Computed values

| Formula | Symmetry | System | Theory | Result |
|---|---|---|---|---|
| Ir₃Ni₃Cd₈ | C2/m | +2.4% biaxial strain in the (010) plane | SevenNet-0 (machine-learned potential) | energy relative to the unstrained cell 6.035 meV/atom; mean in-plane stress, positive in tension 2.141 GPa |
| HfZrSe4 | P21/m | -1% uniaxial strain along [100] | SevenNet-l3i5 (machine-learned potential) | energy relative to the unstrained cell 0.444 meV/atom; uniaxial stress, positive in tension -0.607 GPa |
| Cu2SnS3 | Cc | -2% biaxial strain in the (001) plane | PET-MAD-S 1.6 (machine-learned potential) | energy relative to the unstrained cell 6.936 meV/atom; mean in-plane stress, positive in tension -2.802 GPa |
| Fe6PtPd5 | P4/mmm | -2.4% uniaxial strain along [100] | MACE-MPA-0 (machine-learned potential) | energy relative to the unstrained cell 6.419 meV/atom; uniaxial stress, positive in tension -6.324 GPa |